DFT results

Crystal & Space group & Case & Theory & Workfunction [eV] & expt. \\
\hline
Ag$_{2}$SbSe$_{3}$ & Pnma & (013)-oriented surface & r2SCAN+rVV10 & 5.4 & - \\
AlRu$_{2}$Sc & Fm$\bar{3}$m & (311)-oriented surface & r2SCAN & 3.6 & - \\
Ga$_{3}$ZnNd & I$\bar{4}$m2 & (110)-oriented surface & r2SCAN & 4.0 & - \\
D023 Al$_{3}$Zr & I4/mmm & (114)-oriented surface & r2SCAN & 4.3 & Al3Zr (phase not stated): work function 3.31 eV (1400 K, approximate) \\
LaIrIn2 & Cmcm & (112) surface & r2SCAN & 3.7 & - \\
CrSi & P2$_{1}$3 & (100)-oriented surface, spin polarisation off & PBEsol & 4.5 & CrSi (P213): work function 3.47 eV (298 K) \\
MnCu$_{4}$Te$_{4}$ & C2/m & (001)-oriented surface & r2SCAN & 5.0 & - \\
La3Al2O7 & I4/mmm & (103) surface & r2SCAN & 2.1 & - \\
Gd2Ru3Al & P63/mmc & (0001) surface & r2SCAN & 2.9 & - \\
Mo$_{7}$Ti & P4/mmm & (112)-oriented surface & r2SCAN & 4.5 & - \\
Be$_{2}$Co & Fd$\bar{3}$m & (100)-oriented surface & r2SCAN & 4.4 & - \\
RhLa$_{2}$ & Pnma & (112)-oriented surface & r2SCAN & 2.9 & - \\
MgNiAl3 & P21/m & (11-2) surface, no spin & r2SCAN & 4.2 & - \\
tetragonal SmCuIn2(001) slab & I4/mmm & - & r2SCAN & 4.2 & - \\
Nb2VC2 & C2/c & (131) surface & r2SCAN & 3.9 & - \\
Al$_{2}$ZnAu$_{2}$ & Pmmn & (100)-oriented surface & r2SCAN & 4.6 & - \\
Ni$_{2}$Co$_{7}$ & Cmcm & (010)-oriented surface & r2SCAN & 4.7 & - \\
Magnéli phase V$_{5}$O$_{9}$ & P$\bar{1}$ & (10$\bar{1}$)-oriented surface & r2SCAN & 4.9 & - \\
Ga$_{5}$Zr$_{4}$ & I4/mmm & (112)-oriented surface & r2SCAN & 4.0 & - \\
InCd$_{6}$ & P4/mmm & (111)-oriented surface & r2SCAN & 4.0 & - \\
AuSc$_{3}$O & I4/mcm & (211)-oriented surface & r2SCAN+rVV10 & 3.7 & - \\
TaTmB$_{4}$ & P6/mmm & (11$\bar{2}$4)-oriented surface & r2SCAN & 3.7 & - \\
B2 NiSi & Pm-3m & (111) surface, no spin & r2SCAN & 4.7 & NiSi (Pnma): work function 4.82 eV \\
Sc2RuAl3 & P63/mmc & (11-20) surface & r2SCAN & 3.9 & - \\
ThCr2Si2-type SmCo2P2 & - & (102) surface & r2SCAN & 4.0 & - \\
Pd$_{2}$Sr$_{3}$As$_{3}$ & Cmcm & (170)-oriented surface & r2SCAN & 3.4 & - \\
Pa$_{2}$PrO$_{6}$ & P$\bar{3}$m1 & (01$\bar{1}$2)-oriented surface & r2SCAN & 2.8 & - \\
ZrAuIn & F-43m & (210) surface & r2SCAN+rVV10 & 4.1 & - \\
Al$_{8}$Cu$_{4}$Lu & I4/mmm & (310)-oriented surface & r2SCAN & 4.3 & - \\
AgPd$_{7}$ & Fm$\bar{3}$m & (110)-oriented surface & r2SCAN & 4.8 & - \\
rock-salt InP & Fm-3m & (100) surface & r2SCAN & 4.7 & InP (F-43m): work function 4.65 eV ((100) face, cleaned and annealed surface, UV photoemission) \\
Cu$_{5}$Pd$_{4}$Sb & P$\bar{1}$ & (201)-oriented surface & r2SCAN & 4.8 & - \\